| formula | symmetry | method | remark | highest phonon wavenumber at q = 0 (without LO–TO splitting) [cm-1] |
|---|---|---|---|---|
| Pt2Ir3La | #191 | PET-OMat-S (machine-learned potential) | without LO-TO splitting | 208 |